DFT results

| Compound | Symmetry | Case | Method | a_iso(¹⁴N) [MHz] | Dipolar hyperfine coupling T of ¹⁴N (A∥ = A_iso + 2T) [MHz] | ¹⁴N nuclear quadrupole coupling constant [MHz] | net unpaired spin inside the atomic Voronoi polyhedron [electrons] |
|---|---|---|---|---|---|---|---|
| wurtzite AlN | P63mc | complex formed by an O dopant on a N site and a Hf dopant on an Al site, charge -1, spin 1/2, about Cs symmetry, nucleus: N with 4 Al at 1.88 to 1.92 Å, 3.53 Å from the atom with the most spin, mean of 2 alike | DD-PBE0 on HSE06 geometries | 14.4 | 1.05 | 0.21 | 0.036 |